Computed values

According to r²SCAN+U, CrCaB3O7 (Cmme, No. 67) has a pressure derivative of the band gap of 19.9 meV/GPa, a calculated volumetric deformation potential of the energy gap of -3.82 eV, a calculated volume deformation potential of the minimum direct band gap of -4.10 eV, a volume dependence of the magnetic moment, ∂ln m/∂ln V of 0.12 and an inverse volume compressibility of 192 GPa. At the r²SCAN+SOC level, Li2Na3IO6 (C2/m, No. 12) shows a spin splitting of the valence band of 0.00 meV, an α (VB spin splitting) of 0.00 eV Å, a conduction-band spin splitting Δc of 0.00 meV and a CB spin-splitting coefficient α of 0.00 eV Å. At the DFT-r2SCAN level, BeHfSi (P63/mmc, No. 194) shows a formation energy from the elements of -0.68 eV atom⁻¹. According to DFT-r2SCAN, Y8As3PSe4 (R-3m, No. 166) has an EFG Vzz (As) of 0.99 ×10²¹ V/m², a ηQ(As) of 0.42, a magnitude of the As quadrupole coupling constant of 7.42 MHz, a frequency of the uppermost As NQR line of 3.82 MHz, an EFG Vzz (P) of 0.52 ×10²¹ V/m² and a ηQ(P) of 0.00. At the DFT-r2SCAN level, ScNi2B4 (Immm) shows a Js of 0.036 T and a spin polarization P at the Fermi energy of 11 %. At the r²SCAN+rVV10 level, Bi4Ba10O3 (I4/mmm, No. 139) shows a total DOS at the Fermi energy calculated with SOC of 0.44 per eV per atom. According to r²SCAN+rVV10, Cs5GeAs3 (Pnma, No. 62) has an average electron effective mass of 1.60 m_0. At the DFT-r2SCAN level, Pt9Sc5Si7 (P-6, No. 174) shows an optical dielectric constant (real part, 633 nm) of 12 and an imaginary permittivity ε″ at 633 nm of 24. At the r²SCAN shifted to the HSE06 gap level, Cu2In2SeS3 (C2) shows a refractive index extrapolated to infinite wavelength of 2.81, a clamped-ion dielectric permittivity ε(∞) of 7.90, an optical constant n at 589 nm of 2.92, a long-wavelength refractive-index anisotropy of 0.058, a refractive-index anisotropy at 589 nm of 0.072 and a photon energy at which the direct absorption coefficient reaches 1 μm⁻¹ of 1.13 eV. According to DFT-r2SCAN, MgZrZn2 (P4/mmm) has a ρλ figure of merit along the worst transport axis of 22.3 ×10⁻¹⁶ Ω m². According to DFT-r2SCAN, BaAg4In2 (I4/mcm) has an interband part of Im ε(ω) at a photon energy of 0.5 eV of 52, an interband part of Im ε(ω) at a photon energy of 0.75 eV of 27, an interband part of Im ε(ω) at a photon energy of 1 eV of 22, an interband part of Im ε(ω) at a photon energy of 1.25 eV of 17, an interband part of Im ε(ω) at a photon energy of 1.5 eV of 13 and an interband part of Im ε(ω) at a photon energy of 2 eV of 14. At the DFT-r2SCAN level, Pt2ScY2 (P4/mbm, No. 127) shows a number of 4d electrons per yttrium atom in filled states of 2.0, a DOS-weighted average of E − EF over occupied Y 4d states of -2.72 eV, a number of 3d electrons per scandium atom in filled states of 1.7, a DOS-weighted average of E − EF over occupied Sc 3d states of -1.99 eV, a number of 5d electrons per platinum atom in filled states of 9.0 and a DOS-weighted average of E − EF over occupied Pt 5d states of -3.79 eV. According to r²SCAN+U, MoSrF5 (C2/c, No. 15) has a number of 4d electrons per molybdenum atom in filled states of 3.8, an occupied Mo 4d band centre relative to the VBM of -2.56 eV, a number of 2p electrons per fluorine atom in filled states of 5.7 and an occupied F 2p band centre relative to the VBM of -4.27 eV. According to r²SCAN+SOC, Pt3Zn2O8 (C2/m, No. 12) has a spin splitting of the valence band of 0.00 meV, an α (VB spin splitting) of 0.00 eV Å, a conduction-band spin splitting Δc of 0.00 meV and a CB spin-splitting coefficient α of 0.00 eV Å. At the DFT-r2SCAN level, Fe5Mn2Ta (I4/mmm, No. 139) shows a magnetization M of 0.00 μB/atom. According to DFT-r2SCAN, SnAlZr2 (P21/m, No. 11) has an unscreened Drude plasma frequency ħω_p of 3.38 eV, a lowest principal unscreened plasma frequency of 2.67 eV, a lowest plasmon energy of 15.67 eV, an αs (opaque sample) of 49 %, a visible transmittance T_vis at a film thickness of 10 nm of 27 % and a width of the hyperbolic region of 0.00 eV. According to r²SCAN+rVV10, Pu3ThK4S8 (R-3m, No. 166) has a number of 5f electrons per plutonium atom in filled states of 5.5, a DOS-weighted average of E − EF over occupied Pu 5f states of -0.98 eV, a number of 3p electrons per sulfur atom in filled states of 4.7 and a DOS-weighted average of E − EF over occupied S 3p states of -3.89 eV. According to DFT-r2SCAN, Co2LaSi (R-3m, No. 166) has a V/N of 18.6 A^3/atom. At the DFT-r2SCAN level, MgTaRuIr (F-43m) shows a stiffness matrix element C11 of 411 GPa, a stiffness matrix element C12 of 144 GPa and a stiffness matrix element C44 of 133 GPa. According to r²SCAN shifted to the HSE06 gap, aluminum oxyfluoride (Pnma, No. 62) has a photon energy at which the direct absorption coefficient reaches 1 μm⁻¹ of 8.18 eV, a calculated absorption onset relative to the band gap of 0.73 eV, a photon energy at which the direct absorption coefficient reaches 10 μm⁻¹ of 8.86 eV, a direct optical absorption coefficient α at λ = 589 nm of 0.00 per μm and an ideal PCE at 0.5 μm absorber thickness (direct transitions only) of 0.0 %. At the DFT-r2SCAN level, VNbGe4 (C2/m, No. 12) shows a stiffness matrix element C11 of 323 GPa, a stiffness matrix element C12 of 80.5 GPa, a stiffness matrix element C13 of 49.5 GPa, a stiffness matrix element C22 of 237 GPa, a stiffness matrix element C23 of 118 GPa and a stiffness matrix element C33 of 272 GPa. According to r²SCAN+rVV10, Y5BiSe4 (C2/m) has an interband part of Im ε(ω) at a photon energy of 3 eV of 5.7 and an interband part of Im ε(ω) at a photon energy of 5 eV of 6.5. According to DFT-r2SCAN, TiNa3F7 (Cm, No. 8) has an electron effective mass at 5° from [10−1] of 49 m_0. At the r²SCAN shifted to the HSE06 gap level, Cu2KP (I41/amd, No. 141) shows a calculated absorption onset relative to the band gap of 0.00 eV, a photon energy at which the direct absorption coefficient reaches 10 μm⁻¹ of 1.85 eV, a direct optical absorption coefficient α at λ = 589 nm of 30 per μm and an ideal PCE at 0.5 μm absorber thickness (direct transitions only) of 32.8 %. According to DFT-r2SCAN, TaNbRh2 (P4/mmm) has a V/N of 15.6 A^3/atom. At the DFT-r2SCAN level, ZnNiY2 (Amm2, No. 38) shows an interband part of Im ε(ω) at a photon energy of 0.5 eV of 83, an interband part of Im ε(ω) at a photon energy of 0.75 eV of 65, an interband part of Im ε(ω) at a photon energy of 1 eV of 41, an interband part of Im ε(ω) at a photon energy of 1.25 eV of 28, an interband part of Im ε(ω) at a photon energy of 1.5 eV of 19 and an interband part of Im ε(ω) at a photon energy of 2 eV of 15. At the DFT-r2SCAN level, SnBaRb2O4 (I-4, No. 82) shows a number of 4p electrons per rubidium atom in filled states of 6.0, an occupied Rb 4p band centre relative to the VBM of -9.60 eV, a number of 5p electrons per barium atom in filled states of 5.9, an occupied Ba 5p band centre relative to the VBM of -10.25 eV, a number of 5s electrons per tin atom in filled states of 0.7 and an occupied Sn 5s band centre relative to the VBM of -4.76 eV. At the DFT-r2SCAN level, Ni2Cu3Al3 (P-62m) shows a Bader partial charge averaged over Ni sites of -2.11 e, a Bader partial charge averaged over Cu sites of -0.43 e and a Bader partial charge averaged over Al sites of 1.84 e. According to DFT-r2SCAN, ZrTi2Pt9 (P4/mmm) has a Bader partial charge averaged over Zr sites of 1.96 e, a Bader partial charge averaged over Ti sites of 1.70 e and a Bader partial charge averaged over Pt sites of -0.60 e. At the DFT-r2SCAN level, AuPt3Pd2 (C2/m, No. 12) shows a V/N of 15.5 A^3/atom. According to DFT-HSE06, TiMn7Ca4Sr4O24 (Cm, No. 8) has a largest unsigned sphere-projected magnetic moment among manganese sites of 2.56 μB. At the DFT-r2SCAN level, AuPt3Pd12 (P4/mmm, No. 123) shows a magnetization M of 0.34 μB/atom.